First-principles data

SnPdRh$_{2}$ (space group Fm$\bar{3}$m, cubic) by DFT (r2SCAN) -> computed E$_{g}$^SOC 0.00 eV
Pt$_{4}$Pd$_{3}$Hf (space group Immm, orthorhombic) by DFT (r2SCAN) -> absorption cross section per unit volume of a small sphere in water from 400 to 700 nm 14 μm²/μm³, absorption cross section per unit volume of a small sphere in water from 700 to 1350 nm 3.6 μm²/μm³
MoNb$_{4}$Ta$_{5}$ (space group P4/mmm, tetragonal) by DFT (r2SCAN) -> ε$_{2}$^inter(3 eV) 19, ε$_{2}$^inter(5 eV) 21
Y2CoAl4Ge2 (space group I4/mmm) by DFT (r2SCAN) -> Ge 4s PDOS per atom integrated over occupied states 1.3, mean energy of the filled germanium 4s states measured from the Fermi level -8.89 eV, Ge 4p PDOS per atom integrated over occupied states 3.0, mean energy of the filled germanium 4p states measured from the Fermi level -3.00 eV
AlCu$_{3}$ (space group Pmmm, orthorhombic) by DFT (r2SCAN) -> plasma frequency 8.55 eV, Fermi velocity v$_{F}$ (rms) 11.2 ×10⁵ m/s, ρ$_{0}$ × λ 7.69 ×10⁻¹⁶ Ω m², ħω_p,min 8.35 eV, maximum plasma frequency 8.92 eV, ρ × λ (best axis) 7.26 ×10⁻¹⁶ Ω m²
Ca3Zn3Al2 (space group Pnma) by DFT (r2SCAN) -> NN Zn–Al separation 2.50 Å, NN Ca–Zn separation 3.05 Å
Ga$_{4}$Ru$_{2}$Y$_{3}$ (space group C2/m, monoclinic) by DFT (r2SCAN) -> NN Ru–Ga separation 2.44 Å, NN Y–Ru separation 3.01 Å, NN Y–Ga separation 3.03 Å
Mo$_{2}$BaF$_{8}$ (space group Immm, orthorhombic) by r2SCAN+U -> stiffness coefficient c$_{44}$ 14.2 GPa, stiffness coefficient c$_{55}$ 23.9 GPa, stiffness coefficient c$_{66}$ 5.3 GPa